Simulation summary

r2SCAN gives Pt₂CuLi (Pmmm) a DOS near E_F (about ±0.2 eV) of 0.646 states/eV per atom, an average electron speed at the Fermi level of 4.533 10⁵ m/s, an orientationally averaged unscreened plasma frequency of 6.529 eV and a directionally averaged resistivity–mean free path product of 8.229 10⁻¹⁶ Ω m².
HSE06 gives Ta2Se3 (P21/m) (-1.2% biaxial strain in the (100) plane) a DOS near E_F (about ±0.2 eV) of 0.271 states/eV per atom, a total energy per atom referenced to zero strain of 2.925 meV per atom and a mean in-plane normal stress in the tension-positive convention of -2.222 GPa.
LDA gives Y₂Pt₃AuAl₂ (P3m1) a DOS near E_F (about ±0.2 eV) of 0.528 states/eV per atom.
MS-PBEl gives Zr4AgGa (I422) a DOS near E_F (about ±0.2 eV) of 1.113 states/eV per atom.
LDA gives Ir3NiSi2 (P-4m2) a DOS near E_F (about ±0.2 eV) of 0.575 states/eV per atom.
HSE12s predicts that MgLaCu₂ (Fm3̄m) (+1.2% biaxial strain in the (111) plane) has a DOS near E_F (about ±0.2 eV) of 0.782 states/eV per atom, an average electron speed at the Fermi level of 4.317 10⁵ m/s and a mean in-plane normal stress in the tension-positive convention of 0.359 GPa.
HSE06 gives HfZn2Si (P4/mmm) a DOS near E_F (about ±0.2 eV) of 0.303 states/eV per atom, an average electron speed at the Fermi level of 7.642 10⁵ m/s, a Hill-averaged shear modulus G_H of 71.08 GPa, an isotropic Young's modulus in the Voigt–Reuss–Hill (VRH) scheme of 177.0 GPa, a second-order elastic constant C11 of 221.7 GPa and a second-order elastic constant C12 of 83.11 GPa.
mBEEF gives LaZnGaAl₂ (Imm2) a DOS near E_F (about ±0.2 eV) of 0.268 states/eV per atom.
r2SCAN predicts that SrCaRh₂Zn (Imm2) has a DOS near E_F (about ±0.2 eV) of 0.466 states/eV per atom.
PBEsol gives L12 NbRu₃ (+2% uniaxial strain along [001], other dimensions held) a DOS near E_F (about ±0.2 eV) of 1.108 states/eV per atom, an average electron speed at the Fermi level of 4.802 10⁵ m/s, a total energy per atom referenced to zero strain of 6.674 meV per atom and a uniaxial stress (tension positive) of 8.006 GPa.
LDA gives TiMo2RuN2 (Imm2) a DOS near E_F (about ±0.2 eV) of 0.524 states/eV per atom.
PBEsol gives MgAu2GeO4 (I-4) a DOS near E_F (about ±0.2 eV) of 0.391 states/eV per atom.
r2SCAN+rVV10 predicts that Mo₂CoB₂ (Immm) (+1% biaxial strain in the (001) plane) has a DOS near E_F (about ±0.2 eV) of 0.520 states/eV per atom, a total energy per atom referenced to zero strain of 4.111 meV per atom and a mean in-plane normal stress in the tension-positive convention of 6.527 GPa.
LAK predicts that IrAg₂Cu₃ (P2/m) has a DOS near E_F (about ±0.2 eV) of 0.544 states/eV per atom.
r2SCAN gives Sn7C (Pmm2) a DOS near E_F (about ±0.2 eV) of 0.148 states/eV per atom.
r2SCAN predicts that YCoAl₅ (P4/mmm) has a DOS near E_F (about ±0.2 eV) of 0.256 states/eV per atom.
revTPSS predicts that InAl₄N₂As₃ (R3m) has a DOS near E_F (about ±0.2 eV) of 0.086 states/eV per atom.
rMS-RPBEl gives PtAs (P-3m1) a DOS near E_F (about ±0.2 eV) of 0.351 states/eV per atom and an average electron speed at the Fermi level of 9.227 10⁵ m/s.
PBEsol gives Lu₃Sb₂S (P3̄m1) a DOS near E_F (about ±0.2 eV) of 0.261 states/eV per atom, a Hill-averaged shear modulus G_H of 46.60 GPa, an isotropic Young's modulus in the Voigt–Reuss–Hill (VRH) scheme of 116.3 GPa, a second-order elastic constant C11 of 129.2 GPa, a second-order elastic constant C12 of 37.23 GPa and a second-order elastic constant C13 of 59.67 GPa.
r2SCAN gives ZrNbAl₄ (F4̄3m) a DOS near E_F (about ±0.2 eV) of 0.373 states/eV per atom.
HSE06 gives BeZnPb₂Sb₃P (P1) a DOS near E_F (about ±0.2 eV) of 0.044 states/eV per atom.
r2SCAN+D3(BJ) gives Lu5N4 (R-3m) a DOS near E_F (about ±0.2 eV) of 0.319 states/eV per atom.
LDA gives GeSbS₃ (R3m) a DOS near E_F (about ±0.2 eV) of 0.535 states/eV per atom.
vdW-DF3-opt2 gives TaCr (Pm-3m) a DOS near E_F (about ±0.2 eV) of 0.955 states/eV per atom and an average electron speed at the Fermi level of 5.018 10⁵ m/s.